Simulation summary

Within r²SCAN+rVV10 with HSE06 band edges, TiAl(101) (P4/mmm) on top of KInTe2(100) (I4/mcm) (remark: this method failed a lab check: a barrier's change between two metals on one substrate) is found to have an electron barrier of -0.0526 eV and a hole barrier of 1.66 eV.
Fm-3m PtIn2(110) on I-42d SiO2(001) was studied in r²SCAN+rVV10 with HSE06 band edges (remark: this method failed a lab check: a barrier's change between two metals on one substrate), where its electron barrier equals 3.47 eV and its hole barrier equals 4.36 eV.
Zr5Si3 on InGaAs2(001) was studied in r²SCAN with HSE06 band edges (remark: this method failed a lab check: a barrier's change between two contacts on one III–V crystal; this method failed a lab check: a barrier's change between two nitrides or other such compounds on Si or Ge), where its electron barrier equals -0.156 eV and its hole barrier equals 0.675 eV.
Within r²SCAN+rVV10 with HSE06 band edges, Au(110) (Fm-3m) on top of Al2TiO5(010) (Cmcm) (remark: this method failed a lab check: a barrier's change between two metals on one substrate) is found to have an electron barrier of 0.788 eV and a hole barrier of 3.93 eV.
the 4H-SiC–a-Al0.6Hf0.4O1.46N0.16 interface was studied in r²SCAN with hybrid band edges (remark: a learned potential made the glass; this method failed a lab check: barrier for electrons), where its electron barrier equals 0.923 eV.
Fm-3m Ag(111) on Pnma GeSe(100) was studied in r²SCAN+rVV10 with HSE06 band edges (remark: this method failed a lab check: a barrier's change between two metals on one substrate), where its electron barrier equals 0.652 eV and its hole barrier equals 0.680 eV.
the Al(111)/MoS2 monolayer contact was studied in r²SCAN+rVV10 with HSE06 band edges (remark: this method failed a lab check: a barrier's change between two contacts, against spectra), where its electron barrier equals 0.359 eV and its hole barrier equals 1.72 eV.
Ti2O(0001) (P-3m1) on top of SiO2(001) (P41212), lattice match 4 was studied in r²SCAN+rVV10 with HSE06 band edges (remark: this method failed a lab check: a barrier's change between two metals on one substrate), where its electron barrier equals 2.59 eV and its hole barrier equals 4.97 eV.
Within r²SCAN+rVV10 with HSE06 band edges, Au(111) (Fm-3m) on top of GdNbO4(010) (C2/c) (remark: this method failed a lab check: a barrier's change between two metals on one substrate; 4f levels left out) is found to have an electron barrier of 1.62 eV and a hole barrier of 3.56 eV.
Ag(111) on a Ti-terminated PbTiO3(100) substrate was studied in r²SCAN+rVV10 with HSE06 band edges, where its electron barrier equals 0.865 eV.
monolayer PdSe2 on PtTe was studied in r²SCAN+rVV10 with HSE06 band edges (remark: this method failed a lab check: a barrier's change between two contacts, against spectra), where its electron barrier equals 1.14 eV and its hole barrier equals 1.11 eV.
Within r²SCAN+rVV10 with HSE06 band edges, TiSi2(010) (Cmcm) on top of Ca3BiN(100) (Pm-3m) (remark: this method failed a lab check: a barrier's change between two metals on one substrate) is found to have an electron barrier of 0.754 eV.
Fe3Al(100) (Fm-3m) on top of Cu2CdSiTe4(001) (I-42m) was studied in r²SCAN+rVV10 with HSE06 band edges (remark: this method failed a lab check: a barrier's change between two metals on one substrate), where its electron barrier equals 0.479 eV and its hole barrier equals 0.660 eV.
Within r²SCAN+rVV10 with HSE06 band edges, Co2Si(101) (Pnma) on top of BN(0001) (P63/mmc) (remark: this method failed a lab check: a barrier's change between two metals on one substrate) is found to have an electron barrier of 2.58 eV and a hole barrier of 2.93 eV.
MoB2(10-14) (R-3m) on top of AlGaAs2(100) (P-4m2) [zincblende (110)] was studied in r²SCAN+rVV10 with HSE06 band edges (remark: this method failed a lab check: a barrier's change between two metals on one substrate), where its electron barrier equals 0.874 eV and its hole barrier equals 0.876 eV.
Within r²SCAN+rVV10 with HSE06 band edges, LaCuO3(01-12) (R-3c) on top of SmSF(001) (P4/nmm) (remark: this method failed a lab check: a barrier's change between two metals on one substrate; 4f levels left out) is found to have an electron barrier of 1.85 eV and a hole barrier of 0.189 eV.